SiSn [Pm-3m] by revTPSS (remark: doubtful: it includes the strain energy of another functional's geometry) → energy relative to the C222 structure 114.0 meV/atom